Calculated properties

When Os4ReTa5 (space group R-3m) (ISPIN = 1) is calculated with DFT (PBE), the computed band-gap energy is 0.00 eV.

When MnC2N2 (space group P4_2nm) is calculated with hybrid DFT (HSE06), the computed minimum direct band gap is 5.23 eV.